Calculated properties

When a neutral missing Fe atom (VFe) in hexagonal Ca3FeN3 (P6_3/m) (periodic cell with 28 atoms) is calculated with DFT-PBEsol, the density of electronic states g(E) within roughly 0.4 eV on either side of the Fermi level is 0.365 states/eV per atom, the spin polarization near the Fermi level is 25.11 %, the total magnetization of the cell is 0.544 Bohr magnetons and the highest spin moment of any atom is 1.433 Bohr magnetons.